interstitial-type O defect in an electrode/dielectric/electrode stack of TaN(001) and amorphous SiO2 with 4.0 more O per square nanometre, 2.0 Å from the electrode's outer plane at interface 1, 8.0×10¹³ per cm² by GGA-PBEsol (remark: one site in one model; includes a wider rearrangement of the stack; not checked against measurements) -> formation energy with E_F at the electrode Fermi level, relative to O2 molecules -3.46 eV
oxygen vacancy in TiN(111)/amorphous HfO2/TiN(111) capacitor stack with 5.2 nm⁻² of additional oxygen, 9.4 Å from the electrode's outer plane at interface 1, in the amorphous HfO2, at a site bonded to 4 Hf, 8.6×10¹³ per cm² by LAK (remark: one site in one model; includes a wider rearrangement of the stack; not checked against measurements) -> formation energy with E_F at the electrode Fermi level, relative to O2 molecules 4.12 eV, energy change on transferring O from this site to an interstitial site within the gate metal (negative if favorable) 5.50 eV, energy to transfer this site's O onto an already vacant N site of the electrode (negative if energetically favourable) -0.67 eV, interface segregation energy of O from this site, nearer interface (negative if favourable) -1.81 eV
La on Hf's site in a stack of monoclinic HfO2(001) between Ti3AlC(001) electrodes, 2.8 Å from the electrode's outer plane at interface 1, at a site bonded to 6 O, 7.5×10¹³ per cm² by LAK (remark: one site in one model; not checked against measurements) -> energy of formation with respect to double hexagonal close-packed lanthanum and hexagonal close-packed hafnium, with the Fermi level set by the electrode -0.25 eV
O on N's site in a stack of amorphous SiO2 between TiN(001) electrodes with 1.7 more O per nm², in the electrode's outer plane at interface 1, at a site bonded to 5 Ti, 8.6×10¹³ per cm² by GGA-PBEsol (remark: one site in one model; not checked against measurements) -> E_form (E_F = electrode Fermi level, μ referenced to molecular O2 and N2) -2.23 eV
La_Hf in the W(110)–m-HfO2(010)–W(110) capacitor stack, 10.5 Å from the electrode's outer plane at interface 1, in the monoclinic HfO2, at a site bonded to 7 O, 9.4×10¹³ per cm² by LAK (remark: one site in one model; not checked against measurements) -> energy of formation with respect to double hexagonal close-packed lanthanum and hexagonal close-packed hafnium, with the Fermi level set by the electrode 1.60 eV
interstitial N in a stack of orthorhombic Hf0.5Zr0.5O2 between TiN(111) electrodes, 1.4 Å from the electrode's outer plane at interface 1, 6.3×10¹³ per cm² by r²SCAN (remark: one site in one model; not checked against measurements) -> formation energy with E_F at the electrode Fermi level, relative to N2 molecules -3.99 eV
H substituting for O in a TiN(001)/monoclinic ZrO2(010)/TiN(001) stack carrying 5.5 extra O atoms per nm², 10.0 Å from the electrode's outer plane at interface 1, in the monoclinic ZrO2, at a site bonded to 3 Zr, 9.2×10¹³ per cm² by HSE (remark: one site in one model; not checked against measurements) -> E_form (E_F = electrode Fermi level, μ referenced to molecular H2 and O2) 4.53 eV
interstitial H in a stack of amorphous Al2O3 between Pt(111) electrodes, 1.1 Å from the electrode's outer plane at interface 1, 9.9×10¹³ per cm² by r²SCAN (remark: one site in one model; not checked against measurements) -> formation energy with E_F at the electrode Fermi level, relative to H2 molecules -0.41 eV
Mo on Si's site in a stack of amorphous SiO2 between Mo(110) electrodes with 1.8 more O per nm², 9.1 Å from the electrode's outer plane at interface 1, in the amorphous SiO2, at a site bonded to 4 O, 8.9×10¹³ per cm² by LAK (remark: one site in one model; includes a wider rearrangement of the stack; not checked against measurements) -> formation energy at the electrode's Fermi level (against bcc Mo and Si) 4.59 eV
O_i in an Pt(111)/a-ZrO2/Pt(111) stack, 3.7 Å inside the electrode from interface 1, 9.9×10¹³ per cm² by HSE (remark: one site in one model; its own relaxation would lower it; run without spin; not checked against measurements) -> formation energy with E_F at the electrode Fermi level, relative to O2 molecules 0.89 eV
N replacing O in amorphous Al2O3 between molybdenum (110) electrodes, 4.9 Å from the electrode's outer plane at interface 1, in the amorphous Al2O3, at a site bonded to 3 Al, 8.9×10¹³ per cm² by HSE (remark: one site in one model; includes a wider rearrangement of the stack; not checked against measurements) -> E_form (E_F = electrode Fermi level, μ referenced to molecular N2 and O2) 3.92 eV
interstitial-type O defect in an electrode/dielectric/electrode stack of TaN(001) and amorphous HfO2 with 4.8 more O per square nanometre, 2.2 Å from the electrode's outer plane at interface 1, 8.0×10¹³ per cm² by LAK (remark: one site in one model; not checked against measurements) -> formation energy with E_F at the electrode Fermi level, relative to O2 molecules -3.38 eV
O site occupied by N in a stack of amorphous Ta2O5 between two TiN(001) contacts with an extra 5.2 O per nm², 2.0 Å from the electrode's outer plane at interface 1, at a site bonded to 1 Ta + 1 Ti, 8.6×10¹³ per cm² by HSE (remark: one site in one model; not checked against measurements) -> E_form (E_F = electrode Fermi level, μ referenced to molecular N2 and O2) 3.69 eV
interstitial O in a stack of amorphous SiO2 between W(110) electrodes with 1.8 more O per nm², 3.6 Å inside the electrode from interface 1, 8.8×10¹³ per cm² by GGA-PBEsol (remark: one site in one model; not checked against measurements) -> formation energy with E_F at the electrode Fermi level, relative to O2 molecules 0.21 eV
V_O defect in the TiN(001)–a-Al2O3–TiN(001) sandwich, 3.8 Å from the electrode's outer plane at interface 1, in the amorphous Al2O3, at a site bonded to 3 Al, 8.6×10¹³ per cm² by LAK (remark: one site in one model; includes a wider rearrangement of the stack; not checked against measurements) -> formation energy with E_F at the electrode Fermi level, relative to O2 molecules 6.14 eV, E_scav of this O onto an interior N site of the electrode, that N pushed towards or into the interface (negative = favourable) 6.72 eV, energy to transfer this site's O onto an already vacant N site of the electrode (negative if energetically favourable) 1.65 eV, interface segregation energy of O from this site, nearer interface (negative if favourable) 0.98 eV
N on O's site in a stack of amorphous HfO2 and amorphous SiO2 between TiN(001) electrodes with 1.7 more O per nm², 2.0 Å from the electrode's outer plane at interface 1 (with the amorphous HfO2), at a site bonded to 2 Hf + 1 Ti, 8.6×10¹³ per cm² by LAK (remark: one site in one model; not checked against measurements) -> E_form (E_F = electrode Fermi level, μ referenced to molecular N2 and O2) 3.39 eV
V_O defect in the Mo(110)–m-HfO2(010)–Mo(110) sandwich, 2.2 Å from the electrode's outer plane at interface 2, at a site bonded to 2 Hf + 1 Mo, 9.4×10¹³ per cm² by LAK (remark: one site in one model; not checked against measurements) -> formation energy with E_F at the electrode Fermi level, relative to O2 molecules 4.38 eV, energy change on transferring O from this site to an interstitial site within the gate metal (negative if favorable) 3.77 eV, interface segregation energy of O from this site, nearer interface (negative if favourable) -0.56 eV
interstitial F in a stack of amorphous Al2O3 between W(110) electrodes with 6.2 more O per nm², 1.8 Å from the electrode's outer plane at interface 1, 8.8×10¹³ per cm² by GGA-PBEsol (remark: one site in one model; not checked against measurements) -> formation energy with E_F at the electrode Fermi level, relative to F2 molecules -3.93 eV
platinum-electrode stack, Pt(111)/a-SiO2/Pt(111), with one oxygen vacancy, 1.7 Å from the electrode's outer plane at interface 2, at a site bonded to 2 Pt + 1 Si, 9.9×10¹³ per cm² by r²SCAN (remark: one site in one model; includes a wider rearrangement of the stack; not checked against measurements) -> formation energy with E_F at the electrode Fermi level, relative to O2 molecules 2.36 eV, energy change on transferring O from this site to an interstitial site within the gate metal (negative if favorable) 3.12 eV, interface segregation energy of O from this site, nearer interface (negative if favourable) 1.05 eV
N in place of O in the a-SiO2 stack between Ru(0001) electrodes, with an added 1.1 O/nm², 6.9 Å from the electrode's outer plane at interface 1, in the amorphous SiO2, at a site bonded to 2 Si, 10.5×10¹³ per cm² by HSE (remark: one site in one model; includes a false magnetism of the electrode; far spins add noise; not checked against measurements) -> E_form (E_F = electrode Fermi level, μ referenced to molecular N2 and O2) 5.22 eV
V_O defect in the Pt(111)–m-HfO2(010)–Pt(111) sandwich, 9.7 Å from the electrode's outer plane at interface 2, in the monoclinic HfO2, at a site bonded to 3 Hf, 9.4×10¹³ per cm² by LAK (remark: one site in one model; includes a wider rearrangement of the stack; a lone defect's would differ; includes a false magnetism of the electrode; far spins add noise; not checked against measurements) -> formation energy with E_F at the electrode Fermi level, relative to O2 molecules 5.42 eV, energy change on transferring O from this site to an interstitial site within the gate metal (negative if favorable) 6.69 eV, interface segregation energy of O from this site, nearer interface (negative if favourable) 2.94 eV
La on Al's site in a stack of amorphous Al2O3 between TaN(001) electrodes with 4.8 more O per nm², 8.6 Å from the electrode's outer plane at interface 2, in the amorphous Al2O3, at a site bonded to 4 O, 8.0×10¹³ per cm² by r²SCAN (remark: one site in one model; the defect moves or rebonds away from this site; includes a wider rearrangement of the stack; not checked against measurements) -> formation energy at the electrode's Fermi level (against double hcp La and fcc Al) 0.71 eV